Computed values

m-Hf$_{0.5}$Zr$_{0.5}$O$_{2}$ (001) slab in vacuum (P21/c, 6 cation layers), Hf and Zr in alternate planes, in-plane lattice relaxed, with areas as cut, bare | one-shot HSE06 on r2SCAN+rVV10 orbitals and geometries (remark: not checked against measurements; the film left that phase as it relaxed, and what it became depends on the search; the k-mesh can miss a band edge) | two-surface average ionization energy (IE) 9.11 eV | E$_{vac}$ − E$_{CBM}$ averaged over both faces 3.02 eV | calculated bandgap energy (counting any surface states) 6.09 eV
vacuum-separated ZrO$_{2}$ (101) slab containing 8 cation planes and constructed from the non-centrosymmetric orthorhombic structure (space group Pca2_1), polar axis c, with 1 H2O taken up on each face per 37 Å² cell | r2SCAN+rVV10 (remark: the same calculation in HSE06 missed its lab check; it may have no barrier to the lower form; sensitive to the arrangement of H; only metastable; the k-mesh can miss a band edge) | bulk-referenced IP on the positive side of the polarization 6.07 eV | bulk-based ionization potential (IP) of the negative polar face 8.09 eV